First-principles data

the second intermediate in the aqueous cleavage of the Si-Ge bond of SiH(GeH3)2-GeH3 (a cluster model of SiGe) by F⁻ with NH4⁺, 3 further explicit waters, etchant at 1 mol/L, its parts already together, associative path; at this point: with the bond broken and a new group on the center; B3LYP-D4/C-PCM; internuclear distance of the scissile Si–Ge bond to the leaving group 3.556 angstrom; interatomic distance between Si and F in the new bond 1.698 angstrom; ∠(new ligand–central atom–leaving group) 163 deg
(001)-oriented polar orthorhombic ZrO$_2$ (space group Pca2_1) between short-circuited (110)-oriented molybdenum electrodes, 8 cation planes thick, bcc Mo strained to fit the film, abrupt single-domain model, polarization counted from cubic fluorite, with 1/2 N added for each outermost cation at its top interface, polarized toward the top interface; PBEsol with a finer k-mesh on r²SCAN+rVV10 geometries (remark: not checked against measurements; includes any change in the interface's reconstruction); nitridation energy of the stoichiometric interface (relative to N$_2$ at 0 K, uncorrected) -1.93 eV per N added
GaAs(110) surface with each top-layer Ga capped by one OH and each top-layer As by one H, band of the Ga-O stretch of O bonded to Ga and Si (mixed with the Si-O stretch of O bonded to Ga and Si; one mode per cell) at the reacting site after the step O-H* + SiMe3(NMe2) → O-SiMe3* + HNMe2, in-plane cell area of 1.4 nm²; r²SCAN+rVV10 (remark: the product may have lower forms); vibrational frequency in the harmonic approximation 499 cm⁻¹; harmonic vibrational frequency upon H-to-D isotopic substitution 471 cm⁻¹
an extra Ba atom in amorphous La2O3, charge +2, Fermi level at mid-gap, mean over cells' lowest sites; PBEsol on r²SCAN geometries (remark: not checked against measurements; a learned potential made the glass; the glass settled further in some cells); formation energy in the Ba-rich limit (bulk Ba reference) -2.83 eV; solution energy relative to an isolated Ba atom -4.95 eV
bare Ge(100) surface with buckled (asymmetric) dimers ordered p(2×2), reaction TiCl3* → TiCl2* + Cl* (further dissociation; following TiCl4 → TiCl3* + Cl*; the grafted Ti is bonded to two Ge of the surface), A = 1.28 nm² per surface cell; transition-state theory on rev-vdW-DF2//r²SCAN+rVV10 (remark: not checked against measurements; a spin crossing wasn't calculated); log10 k (k in s⁻¹) at 100 °C -9.3; log10 k (k in s⁻¹) at 200 °C -4.8; log10 k (k in s⁻¹) at 300 °C -1.8; log10 k (k in s⁻¹) at 400 °C 0.3
NiAl$_3$ [Pnma, #62], $\mathrm{O_{i}}$-$\mathrm{v_{Al}}$ pair, 4c-site Al vacancy; PBEsol + defect scattering theory (remark: not checked against measurements); isotropic average of the dilute-limit defect resistivity per at.% 44.4 μΩ cm per at.%
monoclinic ZrO2 [P21/c], C on O's site next to Hf on Zr's site, charge +3, spin 1/2, on the O site with 3 Zr at a mean 2.09 Å, about C1 symmetry, nucleus: O with 3 Zr at 2.14 to 2.20 Å and 1 Hf at 2.30 Å, 2.54 Å from the atom with the most spin; r²SCAN on HSE06 geometries (remark: in a test radical the isotropic part was over 25% off the all-electron value); ¹⁷O A$_{iso}$ -14.9 MHz; uniaxial hyperfine constant b of the oxygen-17 nucleus (A∥ = a + 2b) -3.27 MHz
amorphous Ga$_2$O$_3$, Ga atom (with a share of the trapped electrons; neighbours O at 1.85, 1.93 and 1.99 Å; nearest metal Ga at 2.47 Å; 1.46 Å from the defect) at an O vacancy with one H 2.4 Å away (charge -1; as H on metal; the missing O was bonded to 4 Ga; the metals nearest to the vacant site are Ga at 1.2 Å, Ga at 1.5 Å, Ga at 3.2 Å, Ga at 3.4 Å and Ga at 3.4 Å); LAK ΔSCF on r²SCAN geometries (remark: not checked against measurements; a learned potential made the glass; metals trap two of the electrons; without the cell's charged background, about 0.2 eV higher per unit of positive charge); Ga 2p binding energy relative to the average for gallium in the defect-free film -0.14 eV